LaCu3Ga2Rh2O12 [Pn-3] by hybrid DFT (HSE06) -> calculated least direct gap 1.32 eV, calculated band gap with spin-orbit coupling 1.21 eV
V3Pt4 [Amm2] by DFT (r2SCAN) -> energy of formation -0.5 eV/atom
ordered W0.875Mo0.125(110) surface [Im-3m] by DFT (r2SCAN) (remark: on the W3Mo side of (110), O next to Mo and W, H to W) -> energy of H2O's fragments side by side in r2SCAN -2.00 eV
SmNiSn [Pnma] by DFT (r2SCAN) -> bulk modulus 90 GPa